Calculated properties

Within r2SCAN meta-GGA, an extra Zn atom in amorphous SiBCN with 8% H (charge 0, mean over cells' lowest sites) (remark: this method missed its lab check; the glass is a bond-switching model; the guest binds to a flaw of the glass in some cells) is found to have a minimum interatomic distance to Zn of 1.93 Å.
one extra Zn atom in a BPSG network with three B and two P to every 14 Si (charge 0, mean over cells' lowest sites) was studied in r2SCAN meta-GGA (remark: this method missed its lab check; the glass is a bond-switching model), where its minimum interatomic distance to Zn equals 1.85 Å.